Computed values

According to r2SCAN on HSE06 geometries, La on Al's site next to La on Al's site in α-Al2O3 (R-3c) (charge +1, spin 1/2, about C1 symmetry, nucleus: Al with 6 O at 1.85 to 1.99 Å, 1.87 Å from the atom with the most spin) (remark: the isotropic part lacks core polarization) has a ²⁷Al isotropic hyperfine coupling constant of -10.1 MHz and a b(²⁷Al) = (A<sub>∥</sub> − A<sub>iso</sub>)/2 of 0.58 MHz.
At the PBEsol on HSE06 geometries level, Si on Al's site next to Zn on Al's site in wurtzite AlN (P63mc) (charge +1, spin 1/2, about C1 symmetry, nucleus: Al with 4 N at 1.86 to 1.92 Å, 1.9 Å from the atom with the most spin) (remark: the isotropic part lacks core polarization) shows a ²⁷Al isotropic hyperfine coupling constant of -16.3 MHz and a b(²⁷Al) = (A<sub>∥</sub> − A<sub>iso</sub>)/2 of 0.77 MHz.
According to HSE, an aluminum substitutional on lanthanum adjacent to an aluminum substitutional on lanthanum in hexagonal La<sub>2</sub>O<sub>3</sub> (#164) (charge +1, spin 1/2, about C1 symmetry, nucleus: Al with 4 O at 1.77 to 1.86 Å and 1 Al at 2.65 Å, part of the defect, 5.96 Å from the atom with the most spin) (remark: the isotropic part lacks core polarization) has a ²⁷Al isotropic hyperfine coupling constant of -0.03 MHz and a b(²⁷Al) = (A<sub>∥</sub> − A<sub>iso</sub>)/2 of 0.09 MHz.
According to PBEsol on HSE06 geometries, an aluminum substitutional on tin adjacent to an aluminum substitutional on tin in rutile O<sub>2</sub>Sn (charge -1, spin 1/2, about Cs symmetry, nucleus: Al with 6 O at 1.87 to 2.16 Å, part of the defect, 2.16 Å from the atom with the most spin) (remark: the isotropic part lacks core polarization) has a ²⁷Al isotropic hyperfine coupling constant of -12.4 MHz and a b(²⁷Al) = (A<sub>∥</sub> − A<sub>iso</sub>)/2 of 0.44 MHz.
According to DD-PBE0 on HSE06 geometries, aluminum on a lattice site adjacent to magnesium on a lattice site in diamond (C) (charge 0, spin 1/2, about Cs symmetry, nucleus: Al with 6 C at 1.88 to 2.26 Å and 1 Mg at 2.16 Å, part of the defect, 1.93 Å from the atom with the most spin) (remark: the isotropic part lacks core polarization) has a ²⁷Al isotropic hyperfine coupling constant of -63.2 MHz and a b(²⁷Al) = (A<sub>∥</sub> − A<sub>iso</sub>)/2 of 8.10 MHz.
At the r2SCAN on HSE06 geometries level, an aluminum substitutional on titanium adjacent to a fluorine substitutional on oxygen in rutile O<sub>2</sub>Ti (#136) (charge -1, spin 1/2, about C1 symmetry, nucleus: Al with 5 O at 1.87 to 1.95 Å and 1 F at 1.91 Å, part of the defect, 3.48 Å from the atom with the most spin) (remark: the isotropic part lacks core polarization) shows a ²⁷Al isotropic hyperfine coupling constant of 0.08 MHz and a b(²⁷Al) = (A<sub>∥</sub> − A<sub>iso</sub>)/2 of 0.26 MHz.